Calculated properties

Formula; Space group; Theory; R(450 nm) [%]; R(550 nm) [%]; R(633 nm) [%]; R(650 nm) [%]
Rh2CuAl3; Cmmm; r2SCAN; 36; 47; 53; 54
Ca2Cu2Sn; Immm; r2SCAN; 50; 60; 66; 67